First-principles data

## HfNbZn₆ (space group P4/mmm, tetragonal)
DFT-r2SCAN results
nearest neighbours (Nb–Zn): 2.76 Å
nearest neighbours (Zn–Zn): 2.76 Å
nearest neighbours (Hf–Zn): 2.79 Å